Calculated properties

| Formula | Symmetry | Method | Remark | Energy of mixing from PbBi2Te4 and PbBi2Se4 in the R-3m structure [meV/atom] |
|---|---|---|---|---|
| PbBi2Te2Se2 | P2/m | LDA | doubtful: it includes the strain energy of another functional's geometry | 22.30 |